When the AlSb/In₀.₈₇₅Ga₀.₁₂₅As₀.₆₈₇₅Sb₀.₃₁₂₅ interface on a (001) GaSb substrate is calculated with HSE06+SOC, the conduction-band edge of the second layer above that of the first layer is -1.279 eV, the valence-band edge of the first layer above that of the second layer is -0.126 eV, the computed bandgap of the first layer is 1.456 eV and the computed bandgap of the second layer is 0.050 eV. When the Si₀.₄₃₇₅Ge₀.₅Sn₀.₀₆₂₅/Si interface on a (001) Si₀.₇₅Ge₀.₂₅ substrate is calculated with HSE06+SOC, the conduction-band edge of the second layer above that of the first layer is -0.315 eV, the valence-band edge of the first layer above that of the second layer is 0.613 eV, the computed bandgap of the first layer is 0.663 eV and the computed bandgap of the second layer is 0.961 eV. We ran a dielectric-dependent hybrid+SOC on the CaZrₓHf₁₋ₓO₃ (x = 0.25)/YScO₃ interface on a (001) CaZr₀.₂₅Hf₀.₇₅O₃ substrate (remark: this method failed a lab check: barrier for electrons) and found that its conduction-band edge of the second layer above that of the first layer is 0.590 eV. When the GaAs₁₋ₓSbₓ (x = 0.1875)/ZnₓCd₁₋ₓS (x = 0.5625) interface on a (110) Ge substrate is calculated with HSE06+SOC (remark: this method failed a lab check: barrier for electrons), the conduction-band edge of the second layer above that of the first layer is -0.292 eV. When the In₀.₆₈₇₅Al₀.₃₁₂₅P₀.₈₇₅Sb₀.₁₂₅/MgS₀.₂₅Se₀.₄₃₇₅Te₀.₃₁₂₅ interface on a (110) InP substrate is calculated with HSE06+SOC (remark: this method failed a lab check: barrier for electrons), the conduction-band edge of the second layer above that of the first layer is 0.511 eV. We ran HSE06+SOC on In0.9375Al0.0625P/InAs0.375P0.625 on InP(001) and found that its conduction-band edge of the second layer above that of the first layer is -0.255 eV, its valence-band edge of the first layer above that of the second layer is -0.273 eV, its computed bandgap of the first layer is 1.483 eV and its computed bandgap of the second layer is 0.956 eV. When the In₀.₆₈₇₅Ga₀.₃₁₂₅As₀.₆₂₅Sb₀.₃₇₅/GaSb interface on a (001) GaSb substrate is calculated with HSE06+SOC, the conduction-band edge of the second layer above that of the first layer is 0.687 eV, the valence-band edge of the first layer above that of the second layer is -0.259 eV, the computed bandgap of the first layer is 0.160 eV and the computed bandgap of the second layer is 0.589 eV. We ran HSE06+SOC on the InP/In₀.₅Al₀.₃₇₅Ga₀.₁₂₅As interface on a (001) InP substrate and found that its conduction-band edge of the second layer above that of the first layer is 0.054 eV, its valence-band edge of the first layer above that of the second layer is -0.244 eV, its computed bandgap of the first layer is 1.384 eV and its computed bandgap of the second layer is 1.194 eV. When the Ge/Si₁₋ₓGeₓ (x = 0.71875) interface on a (001) Si₀.₂₅Ge₀.₇₅ substrate is calculated with HSE06+SOC, the conduction-band edge of the second layer above that of the first layer is -0.067 eV, the valence-band edge of the first layer above that of the second layer is 0.280 eV, the computed bandgap of the first layer is 0.704 eV and the computed bandgap of the second layer is 0.917 eV. When the BaZrₓTi₁₋ₓO₃ (x = 0.75)/LaLuO₃ interface on a (001) BaZr₀.₇₅Ti₀.₂₅O₃ substrate is calculated with a dielectric-dependent hybrid+SOC (remark: this method failed a lab check: barrier for electrons), the conduction-band edge of the second layer above that of the first layer is 2.796 eV. When InAs0.4375Sb0.5625/In0.625Ga0.375Sb on In0.625Ga0.375Sb(110) is calculated with HSE06+SOC (remark: a layer has next to no gap), the conduction-band edge of the second layer above that of the first layer is 0.376 eV, the valence-band edge of the first layer above that of the second layer is -0.190 eV, the computed bandgap of the first layer is -0.056 eV and the computed bandgap of the second layer is 0.130 eV. When the Zn₀.₂₅Mg₀.₇₅S₀.₁₂₅Se₀.₈₇₅/MgS₁₋ₓTeₓ (x = 0.0625) interface on a (001) GaAs substrate is calculated with HSE06+SOC, the conduction-band edge of the second layer above that of the first layer is 0.261 eV, the valence-band edge of the first layer above that of the second layer is 0.185 eV, the computed bandgap of the first layer is 3.186 eV and the computed bandgap of the second layer is 3.631 eV. We ran HSE06+SOC on Cd0.1875Mg0.8125S0.3125Te0.6875/GaSb on GaSb(110) (remark: this method failed a lab check: barrier for electrons) and found that its conduction-band edge of the second layer above that of the first layer is -0.332 eV. When the HgₓZn₁₋ₓSe (x = 0.4375)/MgS₁₋ₓSeₓ (x = 0.8125) interface on a (110) InP substrate is calculated with HSE06+SOC, the conduction-band edge of the second layer above that of the first layer is 1.455 eV, the valence-band edge of the first layer above that of the second layer is 1.165 eV, the computed bandgap of the first layer is 0.981 eV and the computed bandgap of the second layer is 3.602 eV. We ran HSE06+SOC on the Al₀.₇₅Ga₀.₂₅As₀.₅P₀.₅/In₀.₀₆₂₅Al₀.₉₃₇₅As₀.₉₃₇₅P₀.₀₆₂₅ interface on a (001) GaAs₀.₈₇₅P₀.₁₂₅ substrate and found that its conduction-band edge of the second layer above that of the first layer is 0.054 eV, its valence-band edge of the first layer above that of the second layer is -0.115 eV, its computed bandgap of the first layer is 1.948 eV and its computed bandgap of the second layer is 1.887 eV. We ran HSE06+SOC on the InₓGa₁₋ₓP (x = 0.25)/AlAs₁₋ₓPₓ (x = 0.9375) interface on a (001) GaP substrate and found that its conduction-band edge of the second layer above that of the first layer is -0.527 eV, its valence-band edge of the first layer above that of the second layer is 0.640 eV, its computed bandgap of the first layer is 2.022 eV and its computed bandgap of the second layer is 2.135 eV.